Q: What does r2SCAN give for TiSn3O8 (Immm) (at 300 K)?
A: The phonon frequency at which cumulative κ_lat reaches 50% of the total is 90 1/cm and the phonon frequency at which cumulative κ_lat reaches 90% of the total is 216 1/cm.

Q: What does r2SCAN give for ZnInF4 (P1)?
A: The Froehlich coupling parameter of the electron polaron is 4.94, the conduction-band polaron binding energy is 221 meV, the dimensionless Fröhlich hole–phonon coupling constant is 10.7 and the average longitudinal optical (LO) phonon energy is 42 meV.

Task: estimate the HSE06 + SOC result for holes in AuAlSe2 (P42/m).
Answer: absolute Seebeck coefficient S(T = 300 K) at doping level N = 1e+18 cm⁻³ 511 μV/K, absolute Seebeck coefficient S(T = 300 K) at doping level N = 1e+19 cm⁻³ 315 μV/K, absolute Seebeck coefficient S(T = 300 K) at doping level N = 1e+20 cm⁻³ 137 μV/K and absolute Seebeck coefficient S(T = 300 K) at doping level N = 1e+21 cm⁻³ 34 μV/K

Task: estimate the r2SCAN result for BiSrO3 (R3, rhombohedral).
Answer: largest thickness-shear coupling k² 14.0 %, thin-film piezo coefficient e31f (max.) 1.91 C m⁻² and maximum energy harvesting figure of merit 14.9 GPa

Task: estimate the HSE06 + SOC result for holes in LuPdAs (P-62m).
Answer: absolute Seebeck coefficient S(T = 900 K) at doping level N = 1e+18 cm⁻³ 0 μV/K, absolute Seebeck coefficient S(T = 900 K) at doping level N = 1e+19 cm⁻³ 1 μV/K, absolute Seebeck coefficient S(T = 900 K) at doping level N = 1e+20 cm⁻³ 8 μV/K and absolute Seebeck coefficient S(T = 900 K) at doping level N = 1e+21 cm⁻³ 49 μV/K

Task: estimate the HSE06 + SOC result for electron transport in SnBa2OF6 (Cc, monoclinic).
Answer: absolute Seebeck coefficient S(T = 900 K) at doping level N = 1e+18 cm⁻³ -587 μV/K, absolute Seebeck coefficient S(T = 900 K) at doping level N = 1e+19 cm⁻³ -390 μV/K, absolute Seebeck coefficient S(T = 900 K) at doping level N = 1e+20 cm⁻³ -202 μV/K and absolute Seebeck coefficient S(T = 900 K) at doping level N = 1e+21 cm⁻³ -67 μV/K

Q: What does r2SCAN give for VAu2 (Immm)?
A: The mean force-constant self-term for V is 119 N/m and the mean force-constant self-term for Au is 126 N/m.

Task: estimate the r²SCAN + SOC result for MoO3 (Pc, monoclinic).
Answer: electrical conductivity per relaxation time σ/τ of the undoped material in its most conductive direction at 900 K 0.0013 ×10¹⁸ per Ω m s, second-highest principal conductivity over scattering time at 900 K without doping 0.00075 ×10¹⁸ per Ω m s and intrinsic conductivity per relaxation time σ/τ at 900 K along the least conductive axis 1.6e-06 ×10¹⁸ per Ω m s

Task: estimate the HSE06 + SOC result for AlSb (F-43m).
Answer: undoped Seebeck coefficient at 900 K in the density-of-states scattering model 352 μV/K

Task: estimate the r²SCAN+rVV10 result for NbIrS4 (Pmn21) (at 600 K).
Answer: 100 × F_cubic/F_harmonic at classical thermal displacements 20, percentage contribution of four-phonon processes to the scattering of heat-carrying phonons 5 and tunnelling contribution as a percentage of thermal conductivity 3

Q: What does r2SCAN give for half-Heusler BiRhTi?
A: The rms vibrational amplitude of titanium along a single axis at T = 0 K is 0.043 Å, the rms vibrational amplitude of rhodium along a single axis at T = 0 K is 0.035 Å and the rms vibrational amplitude of bismuth along a single axis at T = 0 K is 0.030 Å.

Q: What does r2SCAN give for SrTe3O8 (P42/m, tetragonal)?
A: The average longitudinal optical (LO) phonon energy is 60 meV.